## CsVSSe2(0 1 0) surface [P-1], t_film = 13.1 Å
PBEsol results
density of states N(E) averaged over approximately E_F ± 0.2 eV: 0.424 states/eV per atom
maximum local spin moment: 0.000 μ_B
spin polarisation in the vicinity of the Fermi level: -20.10 %

## Pt3Ni(1 1 0) surface [Pmmm], t_film = 6.6 Å
HSE12 results
density of states N(E) averaged over approximately E_F ± 0.2 eV: 0.272 states/eV per atom
spin polarisation in the vicinity of the Fermi level: -33.75 %
maximum local spin moment: 1.645 μ_B

## YbMn2Ge2(1 0 0) surface [I4/mmm], t_film = 7.8 Å
HISS results
density of states N(E) averaged over approximately E_F ± 0.2 eV: 0.354 states/eV per atom
spin polarisation in the vicinity of the Fermi level: 20.95 %
maximum local spin moment: 3.931 μ_B

## Sr3MgIn2 [P4/mmm]
HSE06 results
remark: doubtful
density of states N(E) averaged over approximately E_F ± 0.2 eV: 0.607 states/eV per atom

## TiRuSi(0 1 0) surface [Pnma], t_film = 7.9 Å
LDA results
density of states N(E) averaged over approximately E_F ± 0.2 eV: 0.827 states/eV per atom

## LaIrGe, (001) film, about 10 Å thick (on the ordered crystal's own axes), with Y for the outermost La
PBEsol results
density of states N(E) averaged over approximately E_F ± 0.2 eV: 0.510 states/eV per atom

## HfNbPd(1 0 0) surface [P4/nmm], t_film = 5.1 Å
HSE06 results
density of states N(E) averaged over approximately E_F ± 0.2 eV: 0.794 states/eV per atom

## CaAu3Zn3(0001) surface [P63/m], t_film = 8.4 Å
HSE12 results
density of states N(E) averaged over approximately E_F ± 0.2 eV: 0.310 states/eV per atom

## La2SnSe5, (100) surface slab, ~12 Å thick, indexed on the ordered crystal's axes, outermost Se replaced by S
PBEsol results
density of states N(E) averaged over approximately E_F ± 0.2 eV: 0.140 states/eV per atom

## CoIn2, (101) surface slab, t ≈ 8 Å, outermost Co atoms replaced with Ir
LDA results
density of states N(E) averaged over approximately E_F ± 0.2 eV: 0.722 states/eV per atom
spin polarisation in the vicinity of the Fermi level: -1.99 %
maximum local spin moment: 0.241 μ_B

## Pt3AuZn2 [P4/mmm]
PBEsol results
density of states N(E) averaged over approximately E_F ± 0.2 eV: 0.324 states/eV per atom
G_VRH: 56.54 GPa
E_VRH: 155.7 GPa
C11: 311.1 GPa
C12: 136.5 GPa
C13: 193.1 GPa

## Hf2NiZnN(1 0 0) surface [P4/nmm], t_film = 10.2 Å
HSE12 results
density of states N(E) averaged over approximately E_F ± 0.2 eV: 0.346 states/eV per atom

## Y2ZnSn(0 1 0) surface [P21/m], t_film = 4.2 Å
BEEF-vdW results
density of states N(E) averaged over approximately E_F ± 0.2 eV: 1.455 states/eV per atom

## LaIr2Al2, (100) film, about 8 Å thick (on the ordered crystal's own axes)
LDA results
density of states N(E) averaged over approximately E_F ± 0.2 eV: 0.563 states/eV per atom

## NbV5W4(1 1 0) surface [P4/mmm], t_film = 8.6 Å
r2SCAN results
density of states N(E) averaged over approximately E_F ± 0.2 eV: 0.962 states/eV per atom

## Nb5Ga3, (101) surface slab, t ≈ 11 Å, outermost Nb atoms replaced with Ta
PBEsol results
density of states N(E) averaged over approximately E_F ± 0.2 eV: 0.896 states/eV per atom

## MgAgZn2(1 0 0) surface [I-4m2], t_film = 8.2 Å
MGGAC results
density of states N(E) averaged over approximately E_F ± 0.2 eV: 0.312 states/eV per atom

## CoV(1 1 0) surface [Pm-3m], t_film = 6.1 Å
N12 results
density of states N(E) averaged over approximately E_F ± 0.2 eV: 1.561 states/eV per atom
spin polarisation in the vicinity of the Fermi level: 21.33 %
maximum local spin moment: 1.083 μ_B

## Mg2Ag3In(10-10) surface [P-3m1], t_film = 16.2 Å
vdW-DF3-opt1 results
density of states N(E) averaged over approximately E_F ± 0.2 eV: 0.319 states/eV per atom

## Fe2Pt3(1 0 0) surface [Fdd2], t_film = 6.9 Å
PBEsol results
density of states N(E) averaged over approximately E_F ± 0.2 eV: 1.005 states/eV per atom
spin polarisation in the vicinity of the Fermi level: -52.95 %
maximum local spin moment: 3.080 μ_B

## Pd8AuZn2(1 0 0) surface [C2/m], t_film = 13.1 Å
r2SCAN results
density of states N(E) averaged over approximately E_F ± 0.2 eV: 0.840 states/eV per atom

## Nb2RhAl3(10-10) surface [P63/mmc], t_film = 9.0 Å
r2SCAN results
density of states N(E) averaged over approximately E_F ± 0.2 eV: 0.470 states/eV per atom

## TaIr2, (010) surface slab, slab thickness of about 12 Å
PBEsol results
density of states N(E) averaged over approximately E_F ± 0.2 eV: 0.637 states/eV per atom

## RuZn4(1 1 0) surface [I4/m], t_film = 17.7 Å
HISS results
density of states N(E) averaged over approximately E_F ± 0.2 eV: 0.158 states/eV per atom

## PdAg2 [Pnma], (100) surface, 11.5 Å film
r2SCAN results
density of states N(E) averaged over approximately E_F ± 0.2 eV: 0.276 states/eV per atom

## Nb4VRu [P4/mmm], (101) surface, 9.0 Å film
PBEsol results
density of states N(E) averaged over approximately E_F ± 0.2 eV: 0.924 states/eV per atom

## WRuNiSi3 [R3m], (11-20) surface, 5.8 Å film
BEEF-vdW results
density of states N(E) averaged over approximately E_F ± 0.2 eV: 0.720 states/eV per atom

## Sr3Zn2Sn4 [C2/m]
r2SCAN+D3(BJ)-ATM results
density of states N(E) averaged over approximately E_F ± 0.2 eV: 0.216 states/eV per atom

## CrMn2Si [Fm-3m]
PBEsol+SOC results
density of states N(E) averaged over approximately E_F ± 0.2 eV: 0.866 states/eV per atom

## Rh4Ni [I4/m], (110) surface, 12.5 Å film
PBEsol results
density of states N(E) averaged over approximately E_F ± 0.2 eV: 1.645 states/eV per atom

## Ti3WRu2(1 1 0) surface [P4/mmm], t_film = 8.7 Å
PBEsol results
density of states N(E) averaged over approximately E_F ± 0.2 eV: 1.038 states/eV per atom

## ScZn2(10-10) surface [P63/mmc], t_film = 9.0 Å
PBEsol results
density of states N(E) averaged over approximately E_F ± 0.2 eV: 0.910 states/eV per atom